DFT results

Q: What does r²SCAN give for a dilute Al solute in Pt3GaSi5 [Pmn21]?
A: The E_sol(Al_Si) is -0.14 eV, the Si-site substitutional solution enthalpy of Al at solute saturation is 0.97 eV and the volume change per Al atom substituting for Si is 2.7 Å3.

Q: What does r²SCAN give for Al in dilute solid solution in Pt₃GaSi₄ [P6₃/mmc]?
A: The E_sol(Al_Si) is -0.98 eV, the Si-site substitutional solution enthalpy of Al at solute saturation is 0.00 eV and the volume change per Al atom substituting for Si is 0.2 Å3.